Simulation summary

a slab model of the tetragonal ZrO2 (110) surface (P42/nmc, free-standing, 12 cation layers) (indexed on a 3.6 × 3.6 × 5.2 Å cell, bare) was studied in r²SCAN+rVV10 (remark: not checked against measurements; it may have no barrier to the lower form; only metastable), where its bond length averaged over cation layer 1 as counted from each of the two surfaces equals 2.059 Å, its bond length averaged over cation layer 2 as counted from each of the two surfaces equals 2.133 Å, its bond length averaged over cation layer 3 as counted from each of the two surfaces equals 2.171 Å, its bond length averaged over cation layer 4 as counted from each of the two surfaces equals 2.170 Å, its bond length averaged over cation layer 5 as counted from each of the two surfaces equals 2.163 Å and its bond length averaged over cation layer 6 as counted from each of the two surfaces equals 2.157 Å.